Relaxed structures from a DFT study of Ge on Si's site at the Si core of the 90° Shockley partial in SiC (F-43m)

They can include metastable forms and reference structures, such as a clean host or a free molecule. Learned potentials proposed many of the starting structures, and made any amorphous part.

The defect in the dipole's cell (C288GeSi287), relaxed in r2SCAN:
576
Lattice="15.0888 -15.1411 0.0158 16.9147 15.1411 -0.0209 0 0 12.3218" pbc="T T T"
Si 17.454 -12.286 0.011
C 12.054 -10.414 0.01
Si 13.836 -9.778 0.009
C 8.443 -7.88 0.016
C 13.824 -7.883 0.006
Si 15.608 -7.254 0.006
C 15.645 -5.363 0.005
C 20.927 -5.378 0.006
Si 22.7 -4.784 0.022
Si 6.6 -4.695 0.011
Si 17.433 -4.734 0.003
C 22.753 -2.899 0.024
C 27.846 -2.915 0.007
C 6.523 -2.803 0.005
C 17.539 -2.844 0.001
Si 2.873 -2.196 0.011
Si 14.034 -2.197 0.002
C 2.613 -0.309 0.032
C 14.295 -0.314 0.003
Si 0.808 0.321 0.004
Si 6.036 0.35 0.016
C 16.28 2.212 -0.002
C 27.267 2.159 0.005
Si 18.081 2.843 -0.005
Si 29.043 2.83 -0.006
Si 12.825 2.897 0
C 18.154 4.734 0.001
C 23.549 4.684 0.028
C 12.867 4.764 0.006
Si 25.352 5.332 0.004
Si 14.63 5.377 0.003
Si 19.95 5.355 0.005
C 9.346 7.253 -0.003
C 14.636 7.255 0.006
C 19.967 7.254 0.002
Si 11.108 7.857 0.02
Si 16.4 7.888 0
Si 21.756 7.888 0.007
C 11.083 9.719 0.047
C 16.363 9.775 -0.004
C 21.731 9.789 -0.004
Si 12.829 10.357 0.005
Si 18.127 10.409 -0.007
C 18.029 12.298 -0.015
Si 14.471 12.908 -0.018
Si 10.914 0.497 0.138
Si 23.544 2.757 0.065
Si 24.523 -2.323 0.17
C 25.057 -0.499 0.606
Si 8.819 0.49 1.174
C 26.59 -0.492 1.316
C 9.41 -2.733 1.448
C 13.05 -12.935 1.547
C 14.737 -10.406 1.549
C 20.03 -10.367 1.531
Si 16.505 -9.771 1.548
C 11.131 -7.886 1.547
C 16.491 -7.885 1.545
C 21.773 -7.871 1.543
Si 12.93 -7.253 1.548
Si 18.262 -7.25 1.544
C 12.967 -5.352 1.547
C 18.293 -5.368 1.544
C 7.55 -5.297 1.547
Si 20.067 -4.751 1.546
Si 9.368 -4.661 1.508
Si 14.773 -4.729 1.546
C 20.15 -2.867 1.54
C 14.88 -2.836 1.548
Si 11.339 -2.152 1.527
Si 16.697 -2.204 1.539
C 22.172 -0.38 1.489
C 16.938 -0.317 1.526
Si 18.762 0.312 1.498
Si 30.172 0.312 1.511
C 3.249 2.228 1.538
C 13.65 2.22 1.541
C 18.962 2.2 1.528
C 8.476 2.293 1.519
Si 20.796 2.805 1.533
Si 4.968 2.902 1.522
Si 10.211 2.944 1.535
Si 15.427 2.85 1.54
C 15.496 4.737 1.542
C 20.847 4.71 1.543
C 26.244 4.667 1.539
C 10.22 4.795 1.538
Si 6.692 5.417 1.514
Si 11.99 5.381 1.545
Si 17.275 5.369 1.541
C 17.29 7.259 1.541
C 22.667 7.253 1.549
Si 13.748 7.873 1.547
Si 19.071 7.891 1.54
C 13.714 9.75 1.549
C 19.04 9.787 1.536
Si 15.462 10.395 1.537
Si 20.82 10.43 1.535
C 15.37 12.281 1.524
Si 17.108 12.93 1.523
C 16.886 14.821 1.519
Si 14.812 -12.295 1.551
Si 11.131 -9.803 1.552
Si 23.547 -7.289 1.551
Si 7.545 -7.23 1.559
C 23.542 -5.442 1.559
Si 25.292 -4.836 1.625
C 3.823 -2.815 1.555
Si 21.925 -2.271 1.554
Si 26.965 -2.328 1.555
Si 5.608 -2.147 1.57
C 5.331 -0.264 1.616
C 11.76 -0.3 1.59
Si 3.476 0.342 1.565
Si 13.503 0.328 1.559
Si 26.269 2.728 1.552
Si 22.654 5.33 1.567
C 11.989 7.244 1.557
C 25.263 -2.993 1.715
C 24.384 2.109 1.656
Si 23.92 0.233 1.869
C 9.099 -0.286 2.9
Si 8.604 -2.109 3.024
C 29.277 -0.336 3.011
Si 21.341 0.27 3.019
Si 27.401 0.265 2.964
Si 7.578 2.945 3.028
C 7.579 4.801 3.042
C 15.71 -12.927 3.091
Si 17.458 -12.287 3.095
C 12.05 -10.422 3.088
C 17.393 -10.402 3.088
Si 13.834 -9.782 3.087
Si 19.148 -9.76 3.082
C 8.442 -7.883 3.096
C 13.824 -7.887 3.086
C 19.131 -7.887 3.083
Si 15.608 -7.256 3.085
Si 20.893 -7.268 3.083
Si 10.237 -7.231 3.084
C 15.646 -5.366 3.084
C 20.902 -5.412 3.087
C 10.257 -5.303 3.07
Si 22.669 -4.844 3.093
Si 12.082 -4.704 3.087
Si 17.432 -4.735 3.083
Si 6.652 -4.638 3.094
C 22.676 -3.018 3.09
C 27.848 -2.903 3.102
C 12.166 -2.806 3.096
C 17.536 -2.847 3.08
C 6.646 -2.671 3.092
Si 2.865 -2.199 3.089
Si 14.026 -2.191 3.09
Si 19.326 -2.222 3.077
C 2.621 -0.308 3.088
C 14.299 -0.308 3.111
C 19.548 -0.334 3.056
Si 0.82 0.323 3.071
Si 10.87 0.344 3.094
Si 16.107 0.324 3.086
C 11.026 2.235 3.067
C 16.288 2.212 3.078
C 21.659 2.158 3.096
C 27.242 2.164 3.065
C 5.821 2.35 3.069
Si 18.088 2.842 3.073
Si 29.031 2.82 3.061
Si 12.796 2.854 3.079
C 12.848 4.735 3.084
C 18.16 4.736 3.078
C 23.546 4.683 3.128
Si 25.352 5.329 3.086
Si 9.342 5.399 3.074
Si 14.619 5.363 3.082
Si 19.957 5.359 3.082
C 14.629 7.245 3.085
C 9.338 7.253 3.082
C 19.977 7.265 3.08
Si 11.107 7.847 3.102
Si 16.396 7.883 3.081
Si 21.772 7.905 3.085
C 11.091 9.7 3.129
C 16.359 9.77 3.077
C 21.762 9.829 3.075
Si 12.827 10.358 3.095
Si 18.123 10.406 3.074
C 18.024 12.295 3.064
Si 14.464 12.917 3.056
Si 6.014 0.499 3.214
Si 23.533 2.758 3.185
Si 24.357 -2.347 3.268
C 23.845 -0.513 3.732
Si 8.108 0.508 4.25
C 22.305 -0.501 4.405
C 26.733 -0.38 4.548
C 13.036 -12.938 4.623
Si 14.805 -12.301 4.629
C 14.733 -10.409 4.629
C 20.028 -10.364 4.631
Si 11.149 -9.781 4.629
Si 16.502 -9.774 4.628
C 11.14 -7.873 4.623
C 16.488 -7.887 4.626
C 21.777 -7.879 4.621
Si 18.258 -7.255 4.623
Si 23.546 -7.283 4.638
Si 7.544 -7.232 4.637
Si 12.936 -7.248 4.625
C 12.973 -5.352 4.622
C 18.287 -5.375 4.624
C 23.544 -5.429 4.645
C 7.55 -5.302 4.633
Si 20.06 -4.764 4.624
Si 9.366 -4.665 4.624
Si 14.776 -4.73 4.624
C 20.136 -2.891 4.621
C 3.806 -2.832 4.623
C 14.887 -2.841 4.624
C 9.404 -2.739 4.621
Si 21.907 -2.328 4.612
Si 26.959 -2.272 4.632
Si 16.699 -2.204 4.621
Si 5.575 -2.146 4.628
C 16.941 -0.318 4.621
Si 3.417 0.334 4.646
Si 13.44 0.339 4.648
Si 18.744 0.316 4.603
Si 30.151 0.309 4.571
C 3.251 2.228 4.623
C 13.642 2.221 4.622
C 18.95 2.206 4.617
C 8.44 2.318 4.556
Si 15.427 2.847 4.618
Si 20.776 2.82 4.621
Si 26.338 2.808 4.637
Si 4.976 2.909 4.621
Si 10.197 2.9 4.6
C 15.494 4.735 4.622
C 20.84 4.721 4.627
C 26.279 4.712 4.622
C 10.216 4.766 4.609
Si 22.648 5.341 4.649
Si 6.697 5.401 4.594
Si 11.984 5.37 4.626
Si 17.275 5.365 4.619
C 11.987 7.235 4.638
C 17.29 7.256 4.62
C 22.664 7.259 4.63
Si 13.747 7.867 4.627
Si 19.07 7.887 4.62
C 13.716 9.741 4.628
C 19.036 9.78 4.614
Si 15.462 10.396 4.616
Si 20.815 10.421 4.614
C 15.368 12.286 4.602
Si 17.109 12.931 4.602
C 16.887 14.824 4.584
Si 25.3 -4.826 4.684
C 25.278 -2.974 4.74
Si 11.297 -2.155 4.652
C 5.163 -0.283 4.681
C 11.58 -0.271 4.696
C 24.557 2.142 4.741
Si 24.988 0.259 4.954
C 7.825 -0.287 5.96
Si 21.514 0.261 6.049
Si 8.319 -2.141 6.093
C 19.635 -0.336 6.103
C 29.359 -0.339 6.126
Si 27.566 0.264 6.082
C 21.691 2.159 6.138
C 5.873 2.255 6.145
Si 7.588 2.933 6.101
C 7.578 4.79 6.128
Si 9.344 5.386 6.148
C 18.029 12.298 6.146
Si 14.47 12.907 6.143
C 15.707 -12.927 6.171
Si 17.456 -12.286 6.173
C 12.053 -10.414 6.171
C 17.393 -10.398 6.168
Si 13.836 -9.778 6.17
Si 19.147 -9.743 6.163
C 8.443 -7.881 6.177
C 13.823 -7.883 6.167
C 19.136 -7.869 6.164
Si 15.608 -7.254 6.167
Si 20.906 -7.254 6.162
Si 10.242 -7.241 6.164
C 15.645 -5.363 6.166
C 20.927 -5.38 6.167
C 10.273 -5.33 6.151
Si 22.7 -4.786 6.183
Si 6.6 -4.696 6.172
Si 12.091 -4.716 6.162
Si 17.432 -4.733 6.164
C 22.753 -2.9 6.185
C 27.845 -2.917 6.168
C 6.524 -2.805 6.166
C 12.197 -2.825 6.161
C 17.539 -2.844 6.162
Si 2.873 -2.196 6.172
Si 14.035 -2.198 6.163
Si 19.337 -2.219 6.153
C 2.613 -0.309 6.192
C 14.297 -0.315 6.164
Si 0.809 0.321 6.165
Si 16.096 0.323 6.152
Si 6.05 0.36 6.177
C 16.282 2.212 6.159
C 27.266 2.158 6.166
C 11.076 2.345 6.153
Si 18.082 2.844 6.155
Si 23.544 2.757 6.226
Si 29.042 2.83 6.154
Si 12.828 2.898 6.161
C 18.155 4.734 6.162
C 23.549 4.683 6.189
C 12.868 4.764 6.166
Si 25.352 5.332 6.165
Si 14.63 5.378 6.164
Si 19.951 5.356 6.166
C 9.34 7.241 6.158
C 14.636 7.255 6.167
C 19.967 7.254 6.163
Si 11.104 7.851 6.18
Si 16.4 7.888 6.161
Si 21.756 7.888 6.168
C 11.081 9.714 6.208
C 16.363 9.775 6.157
C 21.731 9.789 6.157
Si 12.827 10.355 6.166
Si 18.127 10.409 6.154
Si 24.523 -2.324 6.331
Si 10.918 0.5 6.298
C 25.056 -0.5 6.767
Si 8.815 0.502 7.322
C 26.59 -0.493 7.477
C 9.411 -2.737 7.607
C 8.452 2.317 7.618
C 13.05 -12.935 7.707
Si 14.811 -12.295 7.71
C 14.737 -10.406 7.709
C 20.03 -10.368 7.692
Si 11.131 -9.803 7.713
Si 16.505 -9.771 7.708
C 11.13 -7.886 7.708
C 16.491 -7.884 7.706
C 21.775 -7.881 7.698
Si 12.93 -7.253 7.709
Si 18.261 -7.25 7.705
Si 23.546 -7.294 7.711
Si 7.545 -7.231 7.72
C 12.967 -5.352 7.708
C 18.292 -5.368 7.704
C 23.542 -5.445 7.72
C 7.55 -5.298 7.708
Si 20.066 -4.751 7.705
Si 9.368 -4.663 7.668
Si 14.773 -4.729 7.707
C 20.15 -2.867 7.7
C 3.823 -2.814 7.716
C 14.88 -2.836 7.709
Si 21.925 -2.271 7.714
Si 26.965 -2.329 7.716
Si 11.34 -2.153 7.686
Si 16.697 -2.204 7.701
Si 5.609 -2.146 7.728
C 22.172 -0.381 7.65
C 11.76 -0.301 7.748
C 16.938 -0.317 7.688
Si 3.478 0.342 7.724
Si 13.503 0.328 7.719
Si 18.763 0.312 7.66
Si 30.172 0.312 7.672
C 3.259 2.228 7.694
C 13.654 2.219 7.7
C 18.962 2.2 7.69
Si 26.268 2.728 7.713
Si 20.796 2.806 7.695
Si 4.981 2.902 7.678
Si 10.204 2.945 7.683
Si 15.429 2.85 7.701
C 15.497 4.737 7.703
C 20.847 4.71 7.704
C 26.244 4.667 7.7
C 10.22 4.794 7.699
Si 22.654 5.33 7.728
Si 6.696 5.402 7.668
Si 11.99 5.38 7.705
Si 17.276 5.369 7.702
C 11.989 7.243 7.718
C 17.291 7.26 7.702
C 22.667 7.253 7.71
Si 13.748 7.873 7.708
Si 19.071 7.891 7.701
C 13.713 9.749 7.71
C 19.04 9.787 7.697
Si 15.462 10.395 7.697
Si 20.82 10.43 7.696
C 15.37 12.28 7.685
Si 17.108 12.93 7.684
C 16.885 14.821 7.679
Si 25.291 -4.838 7.786
C 5.334 -0.259 7.772
C 24.384 2.108 7.817
C 25.263 -2.995 7.876
Si 23.92 0.233 8.03
C 9.096 -0.285 9.046
Si 27.401 0.265 9.124
C 15.71 -12.927 9.248
C 12.05 -10.422 9.25
C 17.394 -10.402 9.247
Si 13.834 -9.782 9.248
Si 19.149 -9.761 9.242
C 13.824 -7.887 9.247
C 19.131 -7.888 9.243
Si 15.608 -7.256 9.246
Si 20.893 -7.268 9.238
Si 10.237 -7.231 9.245
C 15.646 -5.366 9.245
C 20.902 -5.412 9.244
C 10.257 -5.302 9.232
Si 12.082 -4.704 9.248
Si 17.432 -4.735 9.244
C 17.536 -2.847 9.241
Si 2.865 -2.199 9.249
Si 19.326 -2.222 9.238
Si 8.603 -2.109 9.178
C 2.62 -0.309 9.246
C 19.548 -0.334 9.217
C 29.277 -0.336 9.172
Si 0.82 0.322 9.23
Si 10.867 0.345 9.249
Si 16.106 0.324 9.247
Si 21.341 0.27 9.18
C 11.027 2.235 9.213
C 16.287 2.212 9.239
C 27.242 2.164 9.226
C 5.824 2.349 9.23
Si 18.088 2.842 9.234
Si 29.031 2.819 9.221
Si 7.581 2.945 9.16
Si 12.797 2.854 9.234
C 12.848 4.735 9.244
C 18.16 4.736 9.239
C 7.579 4.801 9.204
Si 25.352 5.329 9.247
Si 9.342 5.399 9.235
Si 14.62 5.363 9.243
Si 19.957 5.359 9.243
C 14.629 7.245 9.246
C 9.338 7.252 9.244
C 19.977 7.265 9.241
Si 16.396 7.882 9.242
Si 21.771 7.905 9.246
C 16.359 9.77 9.238
C 21.762 9.829 9.236
Si 18.123 10.406 9.234
C 18.024 12.295 9.225
Si 14.464 12.917 9.217
Si 17.458 -12.287 9.251
C 8.442 -7.883 9.257
Si 22.669 -4.844 9.252
Si 6.652 -4.638 9.253
C 22.676 -3.018 9.25
C 27.848 -2.903 9.263
C 12.165 -2.806 9.257
C 6.646 -2.671 9.251
Si 14.025 -2.191 9.251
C 14.298 -0.308 9.272
C 21.659 2.158 9.257
Si 23.533 2.758 9.346
C 23.546 4.682 9.29
Si 11.107 7.847 9.263
C 11.091 9.699 9.291
Si 12.826 10.358 9.255
Si 24.357 -2.347 9.428
Si 6.012 0.496 9.375
C 23.845 -0.512 9.893
Si 8.108 0.496 10.4
C 22.305 -0.501 10.565
C 26.733 -0.38 10.709
Si 30.152 0.309 10.731
C 8.472 2.296 10.655
Si 10.209 2.898 10.749
Si 6.694 5.416 10.749
C 16.887 14.824 10.745
C 13.036 -12.938 10.783
Si 14.806 -12.301 10.788
C 14.734 -10.41 10.789
C 20.029 -10.364 10.791
Si 11.149 -9.78 10.79
Si 16.503 -9.775 10.788
C 11.14 -7.873 10.784
C 16.488 -7.888 10.787
C 21.775 -7.868 10.777
Si 18.259 -7.255 10.784
Si 23.547 -7.279 10.798
Si 7.544 -7.231 10.798
Si 12.936 -7.248 10.786
C 12.972 -5.352 10.783
C 18.287 -5.375 10.785
C 23.544 -5.425 10.805
C 7.549 -5.301 10.793
Si 20.06 -4.765 10.784
Si 25.301 -4.825 10.845
Si 9.365 -4.663 10.784
Si 14.776 -4.73 10.785
C 20.136 -2.891 10.782
C 3.805 -2.834 10.784
C 14.886 -2.841 10.785
C 9.402 -2.734 10.78
Si 21.907 -2.328 10.772
Si 26.96 -2.271 10.793
Si 11.296 -2.154 10.811
Si 16.699 -2.204 10.782
Si 5.573 -2.149 10.787
C 5.158 -0.291 10.838
C 16.941 -0.318 10.782
Si 3.414 0.333 10.805
Si 13.438 0.34 10.808
Si 18.743 0.316 10.764
C 3.242 2.227 10.778
C 13.638 2.221 10.782
C 18.95 2.206 10.778
Si 15.424 2.847 10.778
Si 20.776 2.82 10.782
Si 26.339 2.808 10.798
Si 4.964 2.906 10.776
C 15.494 4.735 10.782
C 20.84 4.721 10.788
C 26.279 4.712 10.783
C 10.215 4.766 10.77
Si 22.648 5.341 10.81
Si 11.985 5.37 10.787
Si 17.275 5.365 10.78
C 11.988 7.236 10.799
C 17.289 7.255 10.781
C 22.664 7.26 10.791
Si 13.748 7.867 10.788
Si 19.069 7.886 10.781
C 13.716 9.742 10.789
C 19.036 9.779 10.774
Si 15.462 10.396 10.777
Si 20.814 10.42 10.775
C 15.369 12.286 10.763
Si 17.109 12.931 10.763
C 25.278 -2.973 10.901
C 11.577 -0.27 10.854
C 24.557 2.143 10.902
Si 24.988 0.26 11.115
C 7.82 -0.279 12.123
Si 21.514 0.261 12.21
Si 27.567 0.264 12.242
C 15.705 -12.927 12.331
C 17.394 -10.398 12.329
Si 19.147 -9.743 12.324
C 19.137 -7.869 12.325
Si 10.241 -7.24 12.325
Si 20.905 -7.25 12.323
C 10.272 -5.328 12.311
Si 12.091 -4.715 12.323
C 12.196 -2.823 12.322
Si 19.338 -2.22 12.314
Si 8.318 -2.136 12.254
C 19.635 -0.337 12.264
C 29.36 -0.339 12.287
Si 16.094 0.323 12.313
C 5.813 2.23 12.307
C 21.691 2.159 12.299
C 11.07 2.344 12.315
Ge 7.592 2.94 12.258
C 7.578 4.862 12.29
Si 9.352 5.402 12.309
